sulfur volume diffusion in crystalline fcc copper / DFT (PBEsol) (remark: the same calculation in r2SCAN missed its lab check) / migration barrier of the pair of substitutional S and a vacancy on Cu sites 0.74 eV